{"compound": "Sn3SiGe4", "space_group": "Amm2", "system": "+1% biaxial strain in the (100) plane", "method": "r2SCAN", "DOS near EF (about ±0.2 eV) [states/eV per atom]": 0.055, "E_strained − E_unstrained [meV atom⁻¹]": 2.138, "average in-plane normal stress (+ tensile, − compressive) [GPa]": 1.214}
{"compound": "Cu2HgSnSTe3", "space_group": "Cm", "system": "at 4.5 GPa", "method": "PBEsol", "DOS near EF (about ±0.2 eV) [states/eV per atom]": 0.063}
{"compound": "orthorhombic ZnPd5", "space_group": "#65", "method": "r²SCAN+SOC", "DOS near EF (about ±0.2 eV) [states/eV per atom]": 0.996}
{"compound": "tetragonal VTiC", "space_group": "#129", "system": "at the lattice parameters of TiVN", "method": "PBEsol", "DOS near EF (about ±0.2 eV) [states/eV per atom]": 0.749, "ħω_p (directional average) [eV]": 4.556, "ħω_p,ab [eV]": 4.793, "Drude plasma energy ħω_p along the c axis [eV]": 4.041, "orientationally averaged ρλ figure of merit [10⁻¹⁶ Ω m²]": 8.184, "basal-plane resistivity scaling figure of merit (ρ0λ) [10⁻¹⁶ Ω m²]": 7.392}
{"compound": "TiIr", "space_group": "Cmmm", "system": "+1.5% biaxial strain in the (001) plane", "method": "LDA", "DOS near EF (about ±0.2 eV) [states/eV per atom]": 0.820, "average electron speed at the Fermi level [10⁵ m/s]": 3.485}
{"compound": "epsilon-SnAg3", "system": "(001) plane strained biaxially by +1%", "method": "SCAN+rVV10", "DOS near EF (about ±0.2 eV) [states/eV per atom]": 0.238, "E_strained − E_unstrained [meV atom⁻¹]": 1.721, "average in-plane normal stress (+ tensile, − compressive) [GPa]": 1.341}
{"compound": "SnFe3Ge2", "space_group": "P6/mmm", "system": "-0.5% uniaxial strain along [11-20]", "method": "BEEF-vdW", "DOS near EF (about ±0.2 eV) [states/eV per atom]": 0.882, "spin polarization ratio near the Fermi energy [%]": -20.08, "largest atomic spin magnetic moment [μ_B]": 1.790, "E_strained − E_unstrained [meV atom⁻¹]": 0.240, "uniaxial stress (tension positive) [GPa]": -0.863}
{"compound": "Ta2WTi2", "space_group": "I4mm", "method": "r2SCAN", "DOS near EF (about ±0.2 eV) [states/eV per atom]": 1.625, "ħω_p (directional average) [eV]": 5.868, "ħω_p,ab [eV]": 6.622, "Drude plasma energy ħω_p along the c axis [eV]": 3.949, "orientationally averaged ρλ figure of merit [10⁻¹⁶ Ω m²]": 5.398, "basal-plane resistivity scaling figure of merit (ρ0λ) [10⁻¹⁶ Ω m²]": 4.317}
{"compound": "cubic Mo3Nb", "space_group": "#225", "method": "rev-vdW-DF2", "DOS near EF (about ±0.2 eV) [states/eV per atom]": 0.541, "average electron speed at the Fermi level [10⁵ m/s]": 6.752, "G_VRH [GPa]": 108.3, "modulus of elasticity (Hill average) [GPa]": 283.6, "C11 [GPa]": 446.1, "C12 [GPa]": 148.3}
{"compound": "cubic SnPdSc", "space_group": "#216", "method": "HSE06", "DOS near EF (about ±0.2 eV) [states/eV per atom]": 0.705, "average electron speed at the Fermi level [10⁵ m/s]": 4.574, "G_VRH [GPa]": 34.16, "modulus of elasticity (Hill average) [GPa]": 92.22, "C11 [GPa]": 153.4, "C12 [GPa]": 76.91}
{"compound": "NiAs-type AlAs", "space_group": "#194", "method": "HSE06", "DOS near EF (about ±0.2 eV) [states/eV per atom]": 0.141}
{"compound": "rhombohedral PbVO2", "space_group": "#166", "system": "under uniaxial strain of +2% in the [1-100] direction", "method": "LDA", "DOS near EF (about ±0.2 eV) [states/eV per atom]": 0.909, "average electron speed at the Fermi level [10⁵ m/s]": 2.225, "spin polarization ratio near the Fermi energy [%]": 89.71, "largest atomic spin magnetic moment [μ_B]": 1.659}